Formula  Symmetry  System  Functional  Remark  Fermi contact term for ⁶⁹Ga [MHz]  ⁶⁹Ga anisotropic hyperfine parameter b (A∥ = a + 2b) [MHz]
wurtzite GaN  P63mc  Li on Ga's site next to P on N's site, charge +1, spin 1/2, about C1 symmetry, nucleus: Ga with 4 N at 1.93 to 1.99 Å, 3.01 Å from the atom with the most spin  hybrid DFT (HSE06)  this charge is never the stable one; rough, as it's sensitive to the k-mesh; the isotropic part lacks core polarization  23.2  2.09
β-Ga2O3  C2/m  Al on the Ga site adjacent to Be on the Ga site, charge 0, spin 1/2, on the Ga site with 4 O at a mean 1.84 Å and the Ga site with 6 O at a mean 2.00 Å, about C1 symmetry, nucleus: Ga with 6 O at 1.92 to 2.08 Å, 2.08 Å from the atom with the most spin, the higher in isotropic coupling's size of 2 such  DD-PBE0 on HSE06 geometries  the isotropic part lacks core polarization  -52.1  -0.92
zinc-blende GaP  F-43m  Si on P's site, charge 0, spin 1/2, about Cs symmetry, nucleus: Ga with 1 Si at 2.36 Å and 3 P at 2.36 to 2.38 Å, 2.36 Å from the atom with the most spin  DD-PBE0 on HSE06 geometries  probably depends on the cell's size; sensitive to the k-mesh; rough, as it's sensitive to the k-mesh; the isotropic part lacks core polarization  -30.6  -0.76
cubic GaAs  -  Ga-on-As antisite adjacent to an As vacancy, charge +2, spin 1/2, about Cs symmetry, nucleus: Ga with 4 As at 2.45 to 2.47 Å, 6.15 Å from the atom with the most spin, mean of 2 alike  hybrid DFT (HSE06)  probably depends on the cell's size; the isotropic part lacks core polarization  18.8  6.53
bixbyite In2O3  -  Al on the In site adjacent to Ga on the In site, charge +1, spin 1/2, on the In site with 6 O at a mean 2.18 Å and the In site with 6 O at a mean 2.19 Å, about C1 symmetry, nucleus: Ga with 5 O at 1.91 to 2.06 Å, part of the defect, 2.71 Å from the atom with the most spin  r²SCAN on HSE06 geometries  the isotropic part lacks core polarization; in a test radical the isotropic part was over 25% off the all-electron value  -40.6  -1.02